Calculated properties

Q: What does B3LYP-D4/C-PCM with 12 explicit outer waters give for aqueous [VO2(C2O4)(H2O)]⁻ (trigonal bipyramidal, singlet, ligand bound by 2 carboxyl O; ligand, in any protonation state: oxalate)?
A: The average V–O bond distance for coordinated carboxy groups is 2.003 Å, the average V–O distance to the oxo ligands is 1.620 Å, the average V–O_w bond distance is 1.989 Å, the number of H-bonds donated by the solute to the outer waters is 2 and the number of hydrogen bonds donated to the solute by outer-shell water molecules is 8.

Task: estimate the r²SCAN result for diffusion of the Ni self-interstitial along the coincidence interface of NiAl(110) with bcc Ta(110) (matched at 2:3 surface cells, rotated by 0°, Ta strained by 0.1% and 0.1%) (remark: this method missed its lab check; an idealized interface; a path might leave an antisite behind; may depend on the cell's width).
Answer: diffusion barrier along [1-10] 2.27 eV, migration barrier along the easiest direction, referenced to bulk 0.26 eV and migration barrier in the easiest direction minus the bulk's, plus the segregation energy -2.88 eV

Task: estimate the a mean-field microkinetic model on RPBE//rev-vdW-DF2 (worse than guessing on published processes) result for thermal atomic layer deposition of Ru on Ru(0001) using CpRu(CO)2Et and N2O (doses: 10 Pa for 2 s then 100 Pa for 10 s, with 5 s purges) (remark: this model missed its lab check; the model has no sink for the precursor's carbon, so any that stays limits growth; no growth of Ru, with solid C favoured; that may be false, as this functional puts deposition too far uphill).
Answer: net growth per cycle (GPC) of Ru at 100 °C 0.00 atoms/nm² and net growth per cycle (GPC) of Ru at 300 °C 0.034 atoms/nm²

Q: What does r²SCAN give for a Ga atom (bonded to 4 O; 2.82 Å from the defect) at an O vacancy (charge 0; the missing O was bonded to 1 In, 2 Ga and 1 Zn; nearest metals In at 1.6 Å, Zn at 2.0 Å, Ga at 2.3 Å, Ga at 2.5 Å and Ga at 2.8 Å) in non-crystalline InGaZnO4 (remark: such values missed their lab check; a learned potential made the glass)?
A: The nuclear quadrupole coupling constant C_Q of ⁷¹Ga is 13.1 MHz and the EFG asymmetry parameter η is 0.44.

Q: What does r²SCAN+rVV10//rev-vdW-DF2 give for the reaction Al(C2H5)3* → Al(C2H5)2* + C2H5* on Al-terminated RuAl(100) precovered with 1.9 tmm per nm² (1.07 nm² cell, tmm: trimethylenemethane) (remark: the same calculation in rev-vdW-DF2 missed its lab check on clean surfaces' barriers; the barrier may be too high, as the path starts above the reactants' lowest state)?
A: The activation energy (E_a) relative to the adsorbed reactant state is 1.39 eV, the E_a,app (from the gas-phase reactant) is -0.52 eV and the transition-state destabilization relative to the clean surface, both energies referenced to the gas (positive = less stable) is 0.42 eV.

Task: estimate the HSE06 ΔSCF on r²SCAN+rVV10 geometries result for an O atom (in C2H7HfO3; bonded to C and Hf, and to Hf of the surface; one of 2 alike) of the adsorbed product of the step O-Hf(OMe)3* + H2O → O-Hf(OH)(OMe)2* + MeOH (earlier: Hf(OMe)4 monomer binds at O-H and loses OMe as MeOH) on hydroxylated m-HfO2(-111) with terminal and bridging OH coverages of 2.3 and 2.3 nm⁻² (coverage 0.76 per nm²) (remark: not checked against measurements; the product may have lower forms).
Answer: ΔBE(O 1s) vs. O bonded to C and Hf in Hf(OMe)4(g) 0.07 eV

Q: What does rev-vdW-DF2 give for the Al-terminated θ-CuAl2(001) surface with one Al atom at 4.7 Å depth replaced by Sn?
A: The vertical position of Sn above the clean surface's outermost atoms is -4.66 Å, the distance of Sn from the ideal lattice position is 0.13 Å, the d_min(Sn–Cu) is 2.67 Å, the d_min(Sn–Al) is 2.76 Å, the Bader charge of the tin atom is -0.32 e and the largest atomic displacement in the host lattice is 0.17 Å.

Task: estimate the r²SCAN+rVV10 result for Cl_ads on free-standing monolayer penta-PdSe2 (remark: such values missed their lab check).
Answer: transition level ε(+1/0) measured from the VBM -0.22 eV, transition level ε(+1/0) measured down from the CBM 1.83 eV, ε(+1/0) vs. vacuum -5.84 eV, transition level ε(0/-1) measured from the VBM 1.08 eV, transition level ε(0/-1) measured down from the CBM 0.54 eV and ε(0/-1) vs. vacuum -4.54 eV

Task: estimate the r²SCAN + spin-orbit coupling result for Rh3Ca4H12 (Im-3m) (r2SCAN structure).
Answer: G/A (ballistic) across (001) 0.326 ×10¹⁵ S/m², G/A (ballistic) across (110) 0.400 ×10¹⁵ S/m² and G/A (ballistic) across (111) 0.445 ×10¹⁵ S/m²

Task: estimate the LDA result for TiO2 in the rutile structure with Ti partially replaced by Al and Ta (1 and 1, respectively, in 8 formula units) (lowest arrangement found, (110) film clamped to the lattice of RuO2, space group Cm, the ideal rutile cell's axes a ≤ b) (remark: not checked against measurements; for one orientation of the dopants).
Answer: cell parameter a 4.465 Å, cell parameter along the b axis 4.465 Å, unit cell parameter c 3.077 Å, volume per f.u. 30.68 Å^3 and maximum deviation from 90° of the angles between lattice vectors 0.6 degrees

Task: estimate the r²SCAN on PBEsol geometries result for randomly placed Si vacancies in NiSi (Pnma) (12.0 per 100 lattice sites, or 24% of the Si sites) (remark: the lattice partly rebuilt itself on relaxing; a cell changed shape, which a film might not allow).
Answer: DOS at E_F 0.36 states/(eV atom)

Task: estimate the ωB97M-V//ωB97X-D3(BJ) result for the gas-phase dissociation SiMeI3 → SiMeI2 + I (remark: not checked against measurements).
Answer: bond dissociation energy D_0 3.04 eV

Q: What does rev-vdW-DF2 give for (CH3)3CNH(ads) on Mo5Si3(110) with Si termination (remark: this method missed its lab check)?
A: The ΔE_f (vs. CH4(g), NH3(g), H2(g)) is 1.22 eV.

Task: estimate the HSE06-D3(BJ)//r²SCAN+rVV10 result for (cyclopentadienyl)tris(dimethylamido)hafnium adsorbed on a full inhibitor layer of hexafluoroacetylacetone (enol) (bound by Hhfac + NH2* → C5HO2F6* + NH3; 1.7 per nm²), less one molecule per cell, on NH2/NH-terminated amorphous Si3N4 (4.3 NH2/nm², 4.3 NH/nm²) (1.16 nm² cell) (remark: not checked against measurements; one patch of a glass that a learned potential made; the slab has a lower form).
Answer: E_ads of the molecule (negative = bound) -1.14 eV

Task: estimate the r²SCAN+rVV10 result for In-substituted wurtzite Ga0.75Sc0.25N (12.5% cation-site substitution) (stress-free, one quasi-random Ga30Sc12In6N48 cell, lowest unconstrained path found for polarization reversal in 48 formula units) (remark: not checked against measurements).
Answer: polarisation switching barrier 92.1 meV per formula unit

Task: estimate the RPBE//rev-vdW-DF2 result for the reaction cyclo[C(CH2CH3)CH2CH2CH2CH]* → cyclo[C(CH2CH3)CH2CH2CHCH]* + H* on Si-terminated CoSi2(111) (remark: not checked against measurements).
Answer: reaction energy relative to isolated adsorbed species, without coadsorbate interactions 0.03 eV

Q: What does ωB97M-V//PBE0-D3(BJ) give for the gas-phase reaction Ta(OMe)5 → TaH(OMe)4 + HCHO (remark: not checked against measurements; the saddle lies below the separated products)?
A: The one-step enthalpy of the transition state relative to the reactants at 298 K is 199.6 kJ/mol, the one-step activation free energy at 298 K and 1 bar is 198 kJ/mol, the one-step activation free energy at 500 K and 1 bar is 198 kJ/mol and the one-step activation free energy at 700 K and 1 bar is 197 kJ/mol.

Task: estimate the r²SCAN+rVV10 result for wurtzite GaN with Mg on 8.33% of the cation sites and Sn on 8.33% of the cation sites (stress-free, one quasi-random Ga40Mg4Sn4N48 cell, single domain) (remark: not checked against measurements).
Answer: elastic stiffness constant C11 334 GPa, elastic stiffness constant C12 130 GPa, elastic stiffness constant C13 97 GPa, elastic stiffness constant C33 352 GPa and elastic stiffness constant C44 88 GPa

Task: estimate the PBE0-D3(BJ) result for gaseous Pt(EtCp)2.
Answer: shortest Pt-C distance, centre to ligand 2.100 Å, upper end of the range of central Pt to ligand C distances 2.785 Å, IAO charge on the central Pt 0.63 e and net Bader charge on the Pt center 0.28 e

Task: estimate the harmonic transition-state theory on RPBE//rev-vdW-DF2 result for *Mo(CH2CHCHCH2)2 + *O → *Mo(CH2CHCHCH2)(CH2CHCCH2) + *OH on Mo(110) (remark: the barrier may be far too high, as the path may not begin at the reactant's lowest pose).
Answer: log10 of the forward rate constant in site⁻¹ s⁻¹ at 200 °C and unit coverages -2.6, log10 of the forward rate constant in site⁻¹ s⁻¹ at 300 °C and unit coverages 0.2, log10 of the forward rate constant in site⁻¹ s⁻¹ at 400 °C and unit coverages 2.2 and log10 of the backward rate constant in site⁻¹ s⁻¹ at 300 °C and unit coverages 8.1

Q: What does HSE06 on r²SCAN geometries give for an In atom (bonded to 4 O; to 5 O without the defect; 2.63 Å from the defect) at an O vacancy holding one H (charge +1; as H on metal; the missing O was bonded to 3 In and 1 Zn; nearest metals Zn at 1.9 Å, In at 2.2 Å, In at 2.3 Å, In at 2.7 Å and Zn at 3.6 Å) in amorphous In-Ga-Zn oxide (In:Ga:Zn = 1:1:2) (remark: such values missed their lab check, which had only other elements; a learned potential made the glass; includes a lasting rearrangement of the glass)?
A: The quadrupole coupling constant C_Q of ¹¹⁵In is -380 MHz.

Q: What does r²SCAN+rVV10 give for an O vacancy near the a-HfO2/monolayer-WSe2 interface (2.5 Å into the amorphous HfO2 from interface 1, total charge +1, reaction: H in the O vacancy → the vacancy + H on a nearby anion) (remark: one path at one site in one model; not checked against measurements)?
A: The barrier for the forward reaction is 2.29 eV, the barrier height for the reverse reaction is 0.08 eV and the ΔE = E_final − E_initial is 2.21 eV.

Task: estimate the r²SCAN+rVV10 result for the reaction [C4H9S]* + MoO2Cl2 → Cl* + [C4H9S]MoO2Cl at a full inhibitor layer of butanethiol (bound by BuSH + OH* → C4H9S* + H2O; 3.1 per nm²) on amorphous Ta2O5 film surface with an areal OH density of 4.7/nm² (1.27 nm² cell) (remark: an unconfirmed saddle; one patch of a glass that a learned potential made; the slab has a lower form).
Answer: TS bond length of the reacting Mo–S pair 2.36 Å, TS bond length of the reacting Cl–Ta pair 3.09 Å, TS bond length of the reacting Mo–Cl pair 2.59 Å and TS bond length of the reacting S–Ta pair 3.13 Å

Q: What does PBEsol on HSE06 geometries give for the N interstitial in ordered Hf0.5Zr0.5O2 (Pc) (polar orthorhombic phase, Hf and Zr in alternate (001) planes, charge 0, spin 1/2, about C1 symmetry, nucleus: Hf with 6 O at 2.06 to 2.24 Å and 1 N at 2.11 Å, 2.11 Å from the atom with the most spin)?
A: The atomic spin population (Voronoi partitioning) is 0.008 electrons.

Task: estimate the HSE result for an O vacancy with added N near the interface of amorphous Al2O3 on amorphous InGa3Zn2O8 (0.3 Å into the amorphous InGa3Zn2O8 from interface 1) (remark: one site in one model; a nearby site is lower; a lower state of another sort isn't counted; includes a wider rearrangement of the stack; this method missed its lab check).
Answer: thermodynamic transition level ε(+4/+3) relative to the valence band maximum of amorphous InGa3Zn2O8 1.40 eV and thermodynamic transition level ε(+3/+2) relative to the valence band maximum of amorphous InGa3Zn2O8 1.76 eV

Q: What does CCSD(T)//ωB97X-D3(BJ) give for the gas-phase dissociative electron attachment e⁻ + OsOF3 → OsOF2⁻ + F (remark: not checked against measurements; some of this molecule's thresholds have a large triples correction)?
A: The reaction threshold energy from thermochemistry at 0 K is 1.19 eV.

Q: What does r²SCAN-D4//ωB97X-D3(BJ) give for the gas-phase dissociative ionization e⁻ + Ni(MeCp)H → NiH⁺ + MeCp + 2 e⁻ (remark: not checked against measurements)?
A: The reaction threshold energy from thermochemistry at 0 K is 11.56 eV.

Task: estimate the HSE06 ΔSCF on HSE06+D3(BJ) geometries result for an O atom (bonded to 1 H at 0.96 Å and 3 Hf at 2.17 to 2.61 Å; 1.3 Å into the amorphous HfO2 from the interface) in a stack of amorphous HfO2 on monolayer MoS2 (remark: atoms' shifts narrowly missed their lab check; one small model of the interface).
Answer: core-level shift (CLS) of O 1s from its mean binding energy at interior sites of the amorphous HfO2 1.22 eV

Q: What does RPBE//rev-vdW-DF2 give for CH2* dissociation to CH* + H* on the RhAl(110) surface exposing both Al and Rh (remark: not checked against measurements)?
A: The reaction energy relative to isolated adsorbed species, without coadsorbate interactions is 0.10 eV.

Q: What does PBEsol at r²SCAN's lattice give for the O–Zr complex (O_i–Zr_Si) in low quartz (SiO2) (charge -2, C1 symmetry) (remark: further local modes may be missing)?
A: The O–Si bond length at the defect is 1.699 Å.

Task: estimate the LAK on r²SCAN geometries result for an O atom (bonded to 4 Zn at 1.91 to 2.00 Å) in a-InZnO (In:Zn = 1:3) (defect-free, quenched sample 2) (remark: such values missed their lab check; a learned potential made the glass).
Answer: ¹⁷O C_Q -1.15 MHz

Task: estimate the PBEsol (partly with r²SCAN force constants) + T-matrix and Boltzmann transport result for the Ni interstitial in w-AlN (charge +2, 2 unpaired electrons, no free-carrier scattering, 1e20 defects/cm³) (remark: the same calculation in r2SCAN missed its lab check on dopants that give free carriers; the defect's scattering is probably a little low; leaves out scattering by the defect's spin or reorientation).
Answer: average phonon-defect scattering rate at 2 THz due to force-constant changes only 0.15 ns⁻¹, average phonon-defect scattering rate at 3 THz due to force-constant changes only 0.90 ns⁻¹, average phonon-defect scattering rate at 4 THz due to force-constant changes only 3.2 ns⁻¹, average phonon-defect scattering rate at 6 THz due to force-constant changes only 69 ns⁻¹, average phonon-defect scattering rate at 8 THz due to force-constant changes only 110 ns⁻¹ and average phonon-defect scattering rate at 12 THz due to force-constant changes only 140 ns⁻¹